{"formula": "bare Cu(111) surface versus a methylated amorphous SiO₂ surface used to model SiOCH, with 2.8 Si-CH₃ and 1.4 OH per nm²", "case": "initial uptake of bis(diethylamino)silane after the inhibitor (dimethylamino)trimethylsilane (100 Pa; a full layer wherever it stays), p_precursor = 10 Pa", "xc": "transition-state theory on rev-vdW-DF2//r²SCAN+rVV10 (no better than guessing on published processes)", "remark": "this method missed its lab check on sticking probabilities; first steps on ideal surfaces, not a film's selectivity; one patch of a glass that a learned potential made; the slab may have a lower form; this approach missed its lab check on selectivity; uptake on Cu(111) may be too high; uptake on SiOCH is rough", "log10 of the ratio of the uptake rate on Cu(111) to that on SiOCH at 150 °C": 12.9, "log10 of the ratio of the uptake rate on Cu(111) to that on SiOCH at 250 °C": 11.9, "log10 of the ratio of the uptake rate on Cu(111) to that on SiOCH at 350 °C": 11.2}